Computed values

Formula & Symmetry & Method & Remark & Enthalpy of mixing ΔH_mix from the I4/mmm end members Ta2Nb2Mn and Ta2Nb2Fe [meV atom⁻¹] \\
\hline
Ta4Nb4MnFe & Cmmm & HSE06 & doubtful: the cells may be in different spin or electronic states, so their differences needn't come from the stated change & 51.19 \\